When the band of the Si-H stretch of SiH bonded to three Si (one mode per cell) at the reacting site before the step BH3(g) + H* → BH2* + H2(g) (at a surface Ge atom next to Si) on H-covered Si(001)-2×1 (2.4 nm² cell) is calculated with DFT (PBEsol), the average length of the bonds undergoing the stretching vibration is 1.506 Å.